Computed values

The point defect Rh_i in zinc-blende GaAs [F-43m, no. 216] (global-minimum configuration found for each charge state) was studied in r2SCAN meta-GGA, where its V_rel (q = 0) equals 10.3 Å³, its lower bound over defect orientations of the formation energy change per unit tensile biaxial strain in the (001) plane, defect charge 0 equals -84 meV/%, its biaxial strain coefficient of the defect formation energy ((001) plane, tensile positive), highest value over all orientations, charge state 0 equals 9 meV/%, its strain sensitivity of the defect formation energy under [110] uniaxial tensile stress, signed minimum over orientations (q = 0) equals -41 meV/% and its strain derivative of the defect formation energy for uniaxial stress along [110] (tensile strain positive), charge state 0, maximum over defect orientations equals 17 meV/%.
A nearest-neighbor Ta_Hf–C_O pair in ferroelectric orthorhombic HfO2 (global-minimum configuration found for each charge state) was studied in DD-r2SCAN (remark: not checked against measurements), where its defect relaxation volume in charge state -3 at EF = E_VBM equals 10.7 Å³, its relaxation volume (charge state -3, electron reservoir at the CBM) equals 5.2 Å³, its formation energy shift per percent of tensile biaxial (001) strain, q = -3, at EF = EV equals -128 meV/% and its formation energy strain slope, uniaxial tension ∥ [100], q = -3, EF − E_VBM = 0 equals -8 meV/%.
Within HSE06 hybrid DFT, a nearest-neighbor Cd_Ga–Ca_Ga pair in wurtzite GaN (global-minimum configuration found for each charge state) (remark: not checked against measurements) is found to have a defect relaxation volume in charge state -1 at EF = E_VBM of 19.5 Å³, a relaxation volume (charge state -1, electron reservoir at the CBM) of 13.4 Å³, a formation energy shift per percent of tensile biaxial (001) strain, q = -1, at EF = EV of -414 meV/%, a strain sensitivity of the defect formation energy under [100] uniaxial tensile stress, signed minimum over orientations (q = -1, Fermi level at VBM) of -142 meV/% and a formation energy change per unit tensile strain under [100] uniaxial stress, highest value over orientations, q = -1, EF at the valence band maximum of -140 meV/%.
A nearest-neighbor Li_i–Zr_Si pair in alpha-quartz SiO2 (global-minimum configuration found for each charge state) was studied in DD-r2SCAN (remark: not checked against measurements), where its V_rel (q = 0) equals 44.3 Å³.
The point defect Ti_Ga in zinc-blende GaSb [F-43m, no. 216] (global-minimum configuration found for each charge state) was studied in r2SCAN meta-GGA (remark: not checked against measurements), where its defect relaxation volume in charge state -1 at EF = E_VBM equals 8.1 Å³, its relaxation volume (charge state -1, electron reservoir at the CBM) equals -14.5 Å³, its formation energy shift per percent of tensile biaxial (001) strain, q = -1, at EF = EV equals -31 meV/% and its formation energy strain slope, uniaxial tension ∥ [110], q = -1, EF − E_VBM = 0 equals -15 meV/%.